{"compound": "(101)-oriented tetragonal Al5Co4Ir surface", "space_group": "P4/mmm", "system": "film thickness 11.2 Å", "method": "BEEF-vdW", "remark": "doubtful: it includes the strain energy of another functional's geometry", "specific surface energy [J m-2]": 2.75}
{"compound": "NiCu3", "space_group": "R-3m", "system": "Au substituting for Cu (site 3 of 4), 4.17% Au", "method": "PBEsol", "remark": "doubtful: differences from other cells or methods may come from unequal k-meshes, smearings or other settings", "electronic DOS in a window of about ±0.4 eV centered on the Fermi energy [states/eV per atom]": 0.652}